DFT results

Formula & Symmetry & System & Method & Remark & Result \\
\hline
orthorhombic WO$_2$ & Pbcn & - & r2SCAN+rVV10 & - & net spin moment 0.0 μB/atom \\
hexagonal NaTaSi$_2$N$_4$ & P6$_3$/mmc & - & DFT (r2SCAN) & - & E$_{form}$ -1.0 eV/atom \\
tetragonal ordered Hg$_{0.5}$Zn$_{0.5}$Te & I-42d & temperature: 600, bands: hse06, carriers: holes, doping: 19 & phonons at Γ and the response to a field (r2SCAN) & - & static dielectric constant used in AMSET 16.3; effective polar phonon frequency in energy units 14 meV \\
pseudowollastonite-type SrGeO3 & C2/c & - & G₀W₀@r2SCAN (with r2SCAN's spin-orbit coupling added) & - & computed spin-orbit-corrected G0W0 minimum direct gap 6.49 eV; computed G₀W₀+SOC gap difference E$_g$(direct) − E$_g$(fundamental) 0.06 eV \\
orthorhombic Na$_2$S$_3$ & Pnma & - & DD-r2SCANH & - & DD-r2SCANH minimum direct gap minus fundamental gap 0.01 eV \\
rhombohedral VO(OH) & R3m & - & hybrid DFT (HSE06) & - & computed energy gap 2.8 eV \\
monoclinic Tl$_2$In$_4$GeSe$_8$ & P2$_1$ & - & DFT (r2SCAN) & - & volume per atom 30 A^3/atom \\
Mg2ScS3 & P63/mmc & - & r2SCAN+rVV10 & - & E$_{form}$ -1.8 eV/atom \\
monoclinic Cs$_2$HgZn$_2$SnTe$_6$ & C2/c & (111) surface & r2SCAN+rVV10 & perhaps lowered by a distortion & specific surface energy 0.3 J m⁻² \\
orthorhombic InAsSe & Pnma & - & rev-vdW-DF2 & - & volume per atom 27 A^3/atom \\
monoclinic V$_2$OF$_9$ & Cm & - & r2SCAN+U+rVV10 & - & density 3.00 g/cm3; formation energy ΔE$_{cp}$ relative to the most competing phases 44 meV/atom \\
orthorhombic Dy$_2$Ni$_3$B$_6$ & Cmmm & - & DFT (r2SCAN) & - & volume per atom 10 A^3/atom \\